## GaN(0001) with every outermost Ga singly capped (OH:H2O = 3:1), after adsorptive uptake of 1.9 HF nm⁻², surface unit cell of 1.05 nm²
rev-vdW-DF2//r2SCAN+rVV10 results
remark: a rebuilt layer, which a real surface needn't reach; the polar slab has an unscreened field; the starting surface has a lower form
modification-induced vacuum level shift, measured against the potential deep inside the slab: 0.17 eV

## adatom–rest-atom Si(111)(2×2) dosed from the pristine state to 3.9 adsorbed HF per nm², surface unit cell of 1.53 nm²
HSE06//r2SCAN+rVV10 results
remark: a rebuilt layer, which a real surface needn't reach; r2SCAN+rVV10 missed its lab check on level shifts
modification-induced vacuum level shift, measured against the potential deep inside the slab: 0.62 eV

## initially bare α-Al2O3(1-102), after replacing 6.6 O per nm² by S, surface unit cell of 1.22 nm²
RPBE//r2SCAN+rVV10 results
remark: a rebuilt layer, which a real surface needn't reach
modification-induced vacuum level shift, measured against the potential deep inside the slab: 1.52 eV

## Ge(100)-(2×1), with one OH and one H on each dimer, and every OH on the same side of the row, after replacing 0.8 OH per nm² by Cl, 1.28 nm² cell
rev-vdW-DF2//r2SCAN+rVV10 results
remark: r2SCAN+rVV10 missed its lab check on level shifts
modification-induced vacuum level shift, measured against the potential deep inside the slab: 0.28 eV

## α-quartz SiO2(0001) with 9.7 F per nm², after replacing 1.4 O per nm² by 2 F each, surface unit cell of 1.44 nm²
rev-vdW-DF2//r2SCAN+rVV10 results
modification-induced vacuum level shift, measured against the potential deep inside the slab: 0.01 eV